Computed values

Within r2SCAN+rVV10, the etch step (*Ge)SiH2F + HF(g) → *GeH + SiH2F2(g) (HF breaking the last Si-Ge back bond) on H-terminated Ge(111) (one H per surface Ge atom) (cell area 1.25 nm²) is found to have a length of the new Ge-H bond in the product of 1.54 Å.